{"formula": "Ba2CoOsO6", "sg": "No. 139", "xc": "GGA-PBEsol", "remark": "not the ground state", "lattice parameter a [Å]": 5.637, "lattice constant c [Å]": 7.947, "ρ [g/cc]": 8.152, "mean distance to the closest neighbouring atom [Å]": 2.119}